Calculated properties

According to HISS, an As dangling bond (backed by two Ga and one Al) with O in place of the As near the interface of Al2O3 on As-terminated GaAs(001) (depth 1.0 Å in GaAs from interface 2, between its lower As-terminated (001) face and Al2O3) (remark: one site in one model; shallow levels aren't counted) has a charge state stable throughout the band gap of GaAs of 0.00 e.